Computed values

Compound  Symmetry  System  Functional  Remark  Result
amorphous In-Zn oxide (In:Zn = 1:1)  -  O atom (bonded to 2 In and 2 Zn; 3.02 Å from the defect) at an O vacancy holding one H (charge +1; as H on metal; the missing O was bonded to 3 In and 1 Zn; nearest metals In at 2.0 Å, In at 2.3 Å, In at 2.5 Å, Zn at 2.6 Å and Zn at 2.6 Å)  r²SCAN  not checked against measurements; a learned potential made the glass; without the cell's charged background, about 0.2 eV higher per unit of positive charge; with the core hole its sign may differ  O 1s binding energy shift in the initial-state approximation, relative to the O mean in the pristine film 0.05 eV; initial-state O 1s core-level binding energy shift relative to the same atom in the defect-free structure 0.20 eV
NiSi  Pnma  unsupported 0.77-nm-thick nanosheet with (100) faces, made, 12 atomic planes, both sides ending in Si 0.87 Å above the adjacent Ni plane as cut, ordered N overlayer adsorbed on the upper side at 5.4 atoms nm⁻², current in the [001] direction at 300 K  PBEsol on rescaled r²SCAN geometries  not checked against measurements; partly reconstructed from the ideal cut  ballistic electrical conductance per unit transverse length 2.45 G₀/nm; ballistic Landauer conductance per cross-sectional area G/A 0.248 ×10¹⁵ S/m²; ballistic G/A as a fraction of the bulk value 0.485; σ/σ_bulk (same constant τ) 0.231; ballistic conductance normalized to the clean-film value in the same crystallographic direction 0.593
bare Mo(110)  -  C atom (bonded to H, 2 C and Hf; one of 10 alike) of intact adsorbed HfCp2Cl2, coverage 0.89 per nm²  PBEsol ΔSCF on r²SCAN+rVV10 geometries  its lab check passed, but had no case like this; at best metastable, as a reacted form is lower; a charge-transfer final state, so the main line may lie higher  C 1s BE (vs. EF, one-point calibration to experiment) 285.15 eV
isolated Ne⁰–Pt⁰ atom pair  -  lowest state identified, spin-unrestricted SCF  scalar-relativistic r²SCAN  -  net number of unpaired electrons at 0.6 Å 0.00; net number of unpaired electrons at 0.9 Å 0.00; net number of unpaired electrons at 1 Å 0.00; net number of unpaired electrons at 1.1 Å 0.00; net number of unpaired electrons at 1.2 Å 0.00; net number of unpaired electrons at 1.3 Å 0.00